Computed values

[hybrid DFT (HSE06)] O monovacancy near the interface of Al2O3-capped, Ga-terminated GaAs(001), 5.9 Å into the amorphous Al2O3 from interface 2, the lower cation-terminated (001) face of GaAs against Al2O3, at a site bonded to 3 Al (remark: one site in one model; this method missed its lab check): a_iso (27Al, atom with the most spin, q = +1) = 782.9 MHz
[hybrid DFT (HSE06)] O vacancy with added F near the Al2O3/As-terminated In0.5Ga0.5As(001) interface, 1.8 Å into the amorphous Al2O3 from interface 1, the upper As-terminated (001) face of In0.5Ga0.5As against Al2O3 (remark: one site in one model; this method missed its lab check): a_iso (27Al, atom with the most spin, q = 0) = 242.2 MHz